Q: What does DFT-r2SCAN give for MgNb2O4 (space group Pnnm, orthorhombic)?
A: The ρ_calc is 5.83 g cm⁻³, the energy above the lowest-energy combination of other phases is -10 meV/atom and the cohesive energy per atom is 6.46 eV/atom.

Task: estimate the DFT-r2SCAN result for a LaGaGeO5(2 1 1) slab (space group Pbam, orthorhombic).
Answer: surface formation energy 1.11 J/m2

Task: estimate the DFT-r2SCAN result for CoRuB2 (space group Cmcm, orthorhombic).
Answer: E_f -0.25 eV/atom

Experiment gives MgGa2O4 (spinel, Fd-3m) a density of 5.298 g/cm³ (X-ray density).
Q: What does DFT-r2SCAN give for inverse spinel MgGa2O4 (space group Imma)?
A: The ρ_calc is 5.35 g cm⁻³ and the cohesive energy per atom is 5.07 eV/atom.